LiHg2InS4 (lithium mercury indium sulfide) in No. 82 by MACE-MPA-0 (machine-learned potential) → E_form -0.5 eV atom⁻¹